| crystal | case | functional | remark | Mg 2p3/2 core-level shift with respect to the substrate line [eV] |
|---|---|---|---|---|
| fluorinated MgO(111), with 13.1 bridging F per nm² | surface Mg atom (bonded to 3 F and 2 O, and to O of the adsorbate; 0.6 Å below the adsorbate-free surface's top heavy atom; one of 3 alike) beside adsorbed atomic O, adsorbed at a surface density of 1.09 × 10¹⁴ per cm² | PBEsol ΔSCF on r2SCAN+rVV10 geometries | its lab check passed, but had no case like this; a bond of the surface opens | 1.01 |